Formula, Space group, Theory, Remark, Result
Ta₂Nb₃Au, Cmmm, SevenNet-l3i5 (machine-learned potential), -, VRH shear modulus G 26.78 GPa; modulus of elasticity (Hill average) 76.53 GPa; maximum zone-centre phonon frequency ω_max of the modelled cell 166.1 1/cm; formation energy referenced to the Cmmm phases of Nb₅Au and Ta₅Au -7.981 meV/atom; ν (Hill average) 0.429; longitudinal acoustic velocity (polycrystalline average) 4.123 km s⁻¹
Zr2I5Cl, Amm2, PET-OMat-S+D3(BJ) (machine-learned potential), -, VRH shear modulus G 8.33 GPa; modulus of elasticity (Hill average) 20.80 GPa; ν (Hill average) 0.249
Zr₆Al₂InN₃, Cmcm, PET-OMat-S (machine-learned potential), -, VRH shear modulus G 75.74 GPa; modulus of elasticity (Hill average) 190.3 GPa; maximum zone-centre phonon frequency ω_max of the modelled cell 512.1 1/cm; formation energy referenced to the P63/mmc phases of Zr₂InN and Zr₂AlN 8.513 meV/atom; ν (Hill average) 0.256; longitudinal acoustic velocity (polycrystalline average) 6.113 km s⁻¹
Ba₂SrCaSe₄, P2/m, PET-MAD-S 1.6 (machine-learned potential), -, VRH shear modulus G 27.77 GPa; modulus of elasticity (Hill average) 68.73 GPa; ν (Hill average) 0.237; longitudinal acoustic velocity (polycrystalline average) 4.181 km s⁻¹; transverse acoustic velocity vT in polycrystalline form 2.454 km s⁻¹; Debye temperature ΘD from the average sound velocity 254.2 K
AlInGaTe₃, C2/m, PET-OMat-S (machine-learned potential), -, VRH shear modulus G 21.06 GPa; modulus of elasticity (Hill average) 52.46 GPa; maximum zone-centre phonon frequency ω_max of the modelled cell 240.1 1/cm; ν (Hill average) 0.245; longitudinal acoustic velocity (polycrystalline average) 3.250 km s⁻¹; transverse acoustic velocity vT in polycrystalline form 1.887 km s⁻¹
AuGa₅Te₈, P-42m, PBEsol, -, VRH shear modulus G 18.15 GPa; modulus of elasticity (Hill average) 46.40 GPa; single-crystal elastic constant C11 52.89 GPa; single-crystal elastic constant C12 31.15 GPa
CaMgTi₄O₈, Amm2, r2SCAN, -, VRH shear modulus G 87.47 GPa; modulus of elasticity (Hill average) 229.4 GPa; formation energy referenced to the Cmcm phases of CaTi₂O₄ and MgTi₂O₄ 11.19 meV/atom; ν (Hill average) 0.311; longitudinal acoustic velocity (polycrystalline average) 8.465 km s⁻¹; transverse acoustic velocity vT in polycrystalline form 4.433 km s⁻¹
Cu₂ZrS₃, P2₁/m, MACE-MPA-0+D3(BJ) (machine-learned potential), doubtful: the cell is unstable against strain in DFT, VRH shear modulus G 32.12 GPa; modulus of elasticity (Hill average) 82.05 GPa; ν (Hill average) 0.277
MnPdNi₄, P4mm, MACE-MPA-0 (machine-learned potential), -, VRH shear modulus G 67.94 GPa; modulus of elasticity (Hill average) 179.3 GPa; single-crystal elastic constant C11 261.4 GPa; single-crystal elastic constant C12 70.54 GPa; single-crystal elastic constant C13 156.5 GPa; single-crystal elastic constant C33 212.4 GPa
CoSeCl, C2/m, rVV10, doubtful: it relaxed to a cell whose proportions differ from the given one's by over 8%, VRH shear modulus G 21.64 GPa; modulus of elasticity (Hill average) 55.34 GPa; ν (Hill average) 0.279
MgAl₂Se₂S₂, C2, PET-OMat-S+D3(BJ) (machine-learned potential), -, VRH shear modulus G 21.29 GPa; modulus of elasticity (Hill average) 55.05 GPa; maximum zone-centre phonon frequency ω_max of the modelled cell 462.9 1/cm; formation energy referenced to the I-42m phases of MgAl₂Se₄ and MgAl₂S₄ 2.341 meV/atom; ν (Hill average) 0.293; longitudinal acoustic velocity (polycrystalline average) 4.820 km s⁻¹
CoAsO₄, C2/m, PET-OMAD-S+D3(BJ) (machine-learned potential), -, VRH shear modulus G 53.76 GPa; modulus of elasticity (Hill average) 130.6 GPa; ν (Hill average) 0.214